Calculated properties

Hg₃S₂Se(0 1 0) surface (Cc), d_slab = 19.0 Å by r²SCAN => VBM depth below vacuum 5.6 eV
MgLa₂SnO₆(11-20) surface (R-3), d_slab = 11.4 Å by r²SCAN => VBM depth below vacuum 6.2 eV
SrS₃(1 0 0) surface (Aea2), d_slab = 6.7 Å by PBEsol => VBM depth below vacuum 4.7 eV
MgHg₄Se₅(1 0 0) surface (I-4m2), d_slab = 6.5 Å by HSE06 => VBM depth below vacuum 5.8 eV